DFT results

In3Sn5 [Pmmm] | r²SCAN | shortest In–Sn distance 3.18 angstrom | nearest-neighbour spacing d(Sn–Sn) 3.20 angstrom